Calculated properties

hydrogen interstitial in the subsurface region of Al(111), 2.0 H/nm², most stable site at a depth of 2.15–4.3 Å
functional: rev-vdW-DF2
height of H relative to the top atomic plane of the clean surface: -2.98 angstrom
minimum H–Al interatomic distance: 1.88 angstrom
Bader effective charge of H: -1.09 e

H absorbed interstitially just under the Al-terminated Al$_3$Ta(110) surface, 10.0 H/nm² adlayer (7 per cell), weakest-bound atom placed in its most stable position at most 2.15 Å beneath the surface, all others adsorbed
functional: rev-vdW-DF2
height of H relative to the top atomic plane of the clean surface: -1.22 angstrom
minimum H–Ta interatomic distance: 1.82 angstrom
minimum H–Al interatomic distance: 2.01 angstrom
d_H–H (H atom to closest H): 2.18 angstrom
d(H–H) to the nearest other atom of the adlayer: 2.18 angstrom
Bader effective charge of H: -0.98 e

atomic H on the stepped Ru(10-15) surface, 1.0 H atoms/nm², most stable site
functional: rev-vdW-DF2
height of H relative to the top atomic plane of the clean surface: 1.05 angstrom
minimum H–Ru interatomic distance: 1.81 angstrom
Bader effective charge of H: -0.26 e

surface-bound atomic hydrogen on palladium (111), hydrogen coverage of 1.7 nm⁻², most stable position
functional: rev-vdW-DF2
height of H relative to the top atomic plane of the clean surface: 0.84 angstrom
minimum H–Pd interatomic distance: 1.81 angstrom
Bader effective charge of H: -0.07 e

subsurface interstitial H under the Al/Rh-terminated RhAl(110) surface, 1.3 H atoms/nm², most stable site up to 2.15 Å deep
functional: rev-vdW-DF2
height of H relative to the top atomic plane of the clean surface: -0.58 angstrom
minimum H–Rh interatomic distance: 1.71 angstrom
minimum H–Al interatomic distance: 1.90 angstrom
Bader effective charge of H: -0.47 e

surface-bound atomic hydrogen on rhodium (111), H coverage 14.2 atoms/nm² (8 per cell), most weakly bound adatom at its most stable site, the rest staying adsorbed
functional: rev-vdW-DF2
height of H relative to the top atomic plane of the clean surface: 1.01 angstrom
minimum H–Rh interatomic distance: 1.84 angstrom
d(H–H) to the nearest other atom of the adlayer: 2.70 angstrom
Bader effective charge of H: -0.12 e

surface-bound atomic hydrogen on copper (111), hydrogen coverage of 2.0 nm⁻², most stable position
functional: rev-vdW-DF2
height of H relative to the top atomic plane of the clean surface: 0.99 angstrom
minimum H–Cu interatomic distance: 1.74 angstrom
Bader effective charge of H: -0.25 e

Al/Sc-terminated Al$_3$Sc(111) with one Al atom 2.5 Å below the surface replaced by H, H sits at the side of the vacancy, whose formation is included
functional: rev-vdW-DF2
remark: metastable, as the impurity lies lower away from the site
height of H relative to the top atomic plane of the clean surface: -2.16 angstrom
off-site displacement of H: 1.46 angstrom
minimum H–Al interatomic distance: 1.78 angstrom
minimum H–Sc interatomic distance: 2.02 angstrom
Bader effective charge of H: -0.79 e
maximum relaxation distance of any host atom: 0.29 angstrom

surface-bound atomic hydrogen on molybdenum (110), H coverage 10.7 atoms/nm² (6 per cell), most weakly bound adatom at its most stable site, the rest staying adsorbed
functional: rev-vdW-DF2
height of H relative to the top atomic plane of the clean surface: 1.15 angstrom
minimum H–Mo interatomic distance: 1.92 angstrom
d(H–H) to the nearest other atom of the adlayer: 2.73 angstrom
Bader effective charge of H: -0.42 e

Al-terminated RuAl(100) with one Ru atom 4.3 Å below the surface replaced by H, H sits at the side of the vacancy, whose formation is included
functional: rev-vdW-DF2
height of H relative to the top atomic plane of the clean surface: -5.60 angstrom
off-site displacement of H: 1.29 angstrom
minimum H–Ru interatomic distance: 1.65 angstrom
Bader effective charge of H: -0.42 e
maximum relaxation distance of any host atom: 0.04 angstrom

hydrogen interstitial in the subsurface region of W(110), 15.8 H/nm² adlayer (9 per cell), weakest-bound atom placed in its most stable position at most 2.15 Å beneath the surface, all others adsorbed
functional: rev-vdW-DF2
remark: metastable, as a structure with another adatom moved lies lower
height of H relative to the top atomic plane of the clean surface: -0.33 angstrom
minimum H–W interatomic distance: 1.85 angstrom
d_H–H (H atom to closest H): 2.11 angstrom
d(H–H) to the nearest other atom of the adlayer: 2.11 angstrom
Bader effective charge of H: -0.49 e

subsurface H_i beneath Al/Ir-terminated IrAl(110), 2.0 × 10¹⁴ H atoms/cm², most stable position down to a depth of 2.15 Å
functional: rev-vdW-DF2
height of H relative to the top atomic plane of the clean surface: -0.62 angstrom
minimum H–Ir interatomic distance: 1.74 angstrom
minimum H–Al interatomic distance: 1.94 angstrom
Bader effective charge of H: -0.39 e

H absorbed interstitially just under the Si-terminated CoSi$_2$(111) surface, 2.0 × 10¹⁴ H atoms/cm², most stable position down to a depth of 2.58 Å
functional: rev-vdW-DF2
height of H relative to the top atomic plane of the clean surface: -1.49 angstrom
minimum H–Co interatomic distance: 1.49 angstrom
minimum H–Si interatomic distance: 1.87 angstrom
Bader effective charge of H: -0.32 e

the transition state for diffusion of H into the Si-terminated tetragonal MoSi2(112) surface, the most weakly bound atom of an adsorbed layer of 9.7 H atoms/nm² (8 per cell), with the others left on the surface, between its most stable site up to 2.15 Å deep and that 2.15 to 4.3 Å deep
functional: rev-vdW-DF2
height of H relative to the top atomic plane of the clean surface: -2.80 angstrom
minimum H–Si interatomic distance: 1.68 angstrom
d(H–H) to the nearest other atom of the adlayer: 4.31 angstrom
Bader effective charge of H: -0.51 e

Al/Ni-terminated NiAl(110) with one Al atom 4.2 Å below the surface replaced by H, H sits at the side of the vacancy, whose formation is included
functional: rev-vdW-DF2
height of H relative to the top atomic plane of the clean surface: -3.02 angstrom
off-site displacement of H: 1.15 angstrom
minimum H–Ni interatomic distance: 1.63 angstrom
Bader effective charge of H: -0.26 e
maximum relaxation distance of any host atom: 0.07 angstrom

hydrogen interstitial in the subsurface region of Pt(111), 2.1 × 10¹⁴ H atoms/cm², most stable position down to a depth of 2.15 Å
functional: rev-vdW-DF2
height of H relative to the top atomic plane of the clean surface: -1.29 angstrom
minimum H–Pt interatomic distance: 1.66 angstrom
Bader effective charge of H: 0.05 e

subsurface interstitial H under the Al-terminated γ-TiAl(110) surface, indices of the four-atom cell, 1.5 H atoms/nm², most stable site 2.15 to 4.3 Å deep
functional: rev-vdW-DF2
height of H relative to the top atomic plane of the clean surface: -4.12 angstrom
minimum H–Ti interatomic distance: 1.77 angstrom
minimum H–Al interatomic distance: 1.82 angstrom
Bader effective charge of H: -0.97 e

transition state for diffusion of H into the Si-terminated tetragonal WSi2(112) surface, the most weakly bound atom of an adsorbed layer of 9.7 H atoms/nm² (8 per cell), with the others left on the surface, between its most stable site up to 2.15 Å deep and that 2.15 to 4.3 Å deep
functional: rev-vdW-DF2
height of H relative to the top atomic plane of the clean surface: -3.28 angstrom
minimum H–W interatomic distance: 1.75 angstrom
minimum H–Si interatomic distance: 1.79 angstrom
d(H–H) to the nearest other atom of the adlayer: 4.50 angstrom
Bader effective charge of H: -0.56 e

atomic H on the Ru/Si-terminated CsCl-type RuSi(110) surface, the most weakly bound atom of an adsorbed layer of 9.6 H atoms/nm² (7 per cell), with the others left on the surface, most stable site
functional: rev-vdW-DF2
height of H relative to the top atomic plane of the clean surface: 1.52 angstrom
minimum H–Ru interatomic distance: 1.64 angstrom
d(H–H) to the nearest other atom of the adlayer: 2.93 angstrom
Bader effective charge of H: -0.13 e

transition state for H diffusion into Co/Si-terminated CoSi(100), the most weakly bound atom of an adsorbed layer of 10.3 H atoms/nm² (8 per cell), with the others left on the surface, between its most stable site up to 2.15 Å deep and that 2.15 to 4.3 Å deep
functional: rev-vdW-DF2
height of H relative to the top atomic plane of the clean surface: -2.76 angstrom
minimum H–Co interatomic distance: 1.48 angstrom
minimum H–Si interatomic distance: 1.66 angstrom
d(H–H) to the nearest other atom of the adlayer: 5.00 angstrom
Bader effective charge of H: -0.43 e

transition state for H diffusion into Ni/Si-terminated NiSi(111), axes b < a < c, the most weakly bound atom of an adsorbed layer of 10.4 H atoms/nm² (8 per cell), with the others left on the surface, between its most stable site on the surface and that up to 2.15 Å deep
functional: rev-vdW-DF2
height of H relative to the top atomic plane of the clean surface: -0.31 angstrom
minimum H–Ni interatomic distance: 1.60 angstrom
minimum H–Si interatomic distance: 1.96 angstrom
d(H–H) to the nearest other atom of the adlayer: 2.05 angstrom
Bader effective charge of H: -0.21 e

H_Ir in Ir(111) (site depth 2.2 Å), H sits at the side of the vacancy, whose formation is included
functional: rev-vdW-DF2
height of H relative to the top atomic plane of the clean surface: -0.99 angstrom
off-site displacement of H: 1.19 angstrom
minimum H–Ir interatomic distance: 1.84 angstrom
Bader effective charge of H: -0.01 e
maximum relaxation distance of any host atom: 0.07 angstrom

substitutional H on one Si site 3.0 Å below the Si-terminated NiSi$_2$(111) surface, H sits at the side of the vacancy, whose formation is included
functional: rev-vdW-DF2
height of H relative to the top atomic plane of the clean surface: -2.76 angstrom
off-site displacement of H: 1.13 angstrom
minimum H–Ni interatomic distance: 1.58 angstrom
minimum H–Si interatomic distance: 1.71 angstrom
Bader effective charge of H: -0.35 e
maximum relaxation distance of any host atom: 0.14 angstrom